Compound	Case	Functional	Remark	Quadrupole coupling C_Q of ¹¹⁵In [MHz]
amorphous InGaZnO4 of low density (5.53 g/cm³)	In atom (bonded to 5 O at 2.05 to 2.39 Å), defect-free, quenched sample 4	HSE06 on r2SCAN geometries	such values missed their lab check, which had only other elements; a learned potential made the glass	239